Formula & Space group & System & Functional & Remark & Surface energy [J/m²] \\
\hline
Sc5ZrRh4 & P4/mmm & (110) surface plane, thickness t = 6.8 Å & r²SCAN & - & 1.63 \\
ScInZnSe3 & Cmcm & (110) surface plane, thickness t = 3.7 Å & r²SCAN & - & 0.54 \\
thallium metaphosphate & P21/c & (001) surface plane, thickness t = 6.0 Å & HSE & - & 0.13 \\
GaAlNSb & Cc & (010) surface plane, thickness t = 3.7 Å & GGA-PBEsol & - & 0.37 \\
NaAg2TlSe2 & P-3m1 & (11-20) surface, 8.9 Å film & r²SCAN & - & 0.35 \\
Zr2VN2 & C2/m & (100) surface plane, thickness t = 9.0 Å & MACE-MPA-0 (machine-learned potential) & - & 2.35 \\
Sr2Ni2As2N & C2/m & (010) surface plane, thickness t = 4.0 Å & HSEsol & doubtful: it includes the strain energy of another functional's geometry & 0.93 \\
TaNb2W8 & C2/m & (001) surface plane, thickness t = 13.7 Å & r2SCAN+SOC & - & 3.68 \\
Ca5Pd4Ag & P4/mmm & (101) surface plane, thickness t = 6.9 Å & HSE & doubtful: it includes the strain energy of another functional's geometry & 1.03 \\
Ca4AuAgN2 & Amm2 & (010) surface plane, thickness t = 5.3 Å & r²SCAN & - & 1.25 \\
Mg2B & C2/m & (100) surface plane, thickness t = 10.8 Å & optB86b-vdW & doubtful: it includes the strain energy of another functional's geometry & 1.21 \\
MgRhCuSn & F-43m & (110) surface plane, thickness t = 11.1 Å & GGA-PBEsol & - & 1.07 \\
RhCoZnAl & F-43m & (110) surface plane, thickness t = 6.2 Å & GGA-PBEsol & - & 2.21 \\
SrLa2 & P-3m1 & (10-11) surface, 15.5 Å film & HSE & doubtful: it includes the strain energy of another functional's geometry & 0.61 \\
Nb3V4Sn2 & P-3m1 & (11-20) surface, 4.5 Å film & DFT-LDA & doubtful: it includes the strain energy of another functional's geometry & 2.17 \\
B11 TiAg & P4/nmm & (101) surface, 13.5 Å film & GGA-PBEsol & - & 1.91 \\